Computed values

Compound; Symmetry; System; experiment; Theory; Remark; Formation energy per atom [eV per atom]
wurtzite ZnS; P63mc; started as wurtzite; ZnS (zincblende, F-43m): formation enthalpy = -206 kJ/mol (298.15 K); PET-OMat-S+D3(BJ) (machine-learned potential); -; -0.87
V6PN2; P-31m, no. 162; P-31m order with 33% unlike pairs; -; MS2; doubtful: it includes the strain energy of another functional's geometry; -0.69
InVSe4; P21/c; spins ferromagnetic; -; LDA; doubtful: it includes the strain energy of another functional's geometry; -0.44
Ca2TiTeO6; C2/m, no. 12; -; -; PBEsol; doubtful: it includes the strain energy of another functional's geometry; -2.47